B2AsP (Cm) / DFT (LDA) / mixing enthalpy with respect to P63mc BP and P63mc BAs 14.30 meV/atom